DFT results

We ran r2SCAN on PdCu2Te6 (#162) (+0.5% biaxial strain in the (0001) plane) and found that its out-of-plane strain normal to (0001) is -0.497 %.
When V5Ge3 (P63/mcm) (+3% biaxial strain in the (0001) plane) is calculated with r2SCAN (remark: doubtful), the out-of-plane strain normal to (0001) is -0.522 %.
When CdIn4P4S (#160) (+1% biaxial strain in the (0001) plane) is calculated with HSE06, the out-of-plane strain normal to (0001) is -0.660 %.
When InAl5P3Sb3 (P3m1) (-0.8% biaxial strain in the (0001) plane) is calculated with r2SCAN, the out-of-plane strain normal to (0001) is 0.395 %.
When Be2Zn5S7 (#160) (+3% biaxial strain in the (0001) plane) is calculated with HSE06, the out-of-plane strain normal to (0001) is -1.557 %.
When Ge5Si10C (#156) (+1% biaxial strain in the (0001) plane) is calculated with r2SCAN, the out-of-plane strain normal to (0001) is -0.272 %.
We ran PBEsol on KSrCO3F (#187) (-2% biaxial strain in the (0001) plane) and found that its out-of-plane strain normal to (0001) is 0.753 %.
When Hf3SSeTe4 (#156) (-0.8% biaxial strain in the (0001) plane) is calculated with r²SCAN+D3(BJ), the out-of-plane strain normal to (0001) is 0.433 %.
We ran r²SCAN+D3(BJ) on Zr3S3Se2Te (#156) (+1.6% biaxial strain in the (0001) plane) and found that its out-of-plane strain normal to (0001) is -0.838 %.
We ran r2SCAN on Mo3W3Si2 (R32) (-1% biaxial strain in the (0001) plane) and found that its out-of-plane strain normal to (0001) is 0.894 %.
We ran r2SCAN on Ti2SnN (#194) (+2% biaxial strain in the (0001) plane) and found that its out-of-plane strain normal to (0001) is -1.288 %.
When PbGeSi (#164) (+2.4% biaxial strain in the (0001) plane) is calculated with r2SCAN, the out-of-plane strain normal to (0001) is -3.495 %.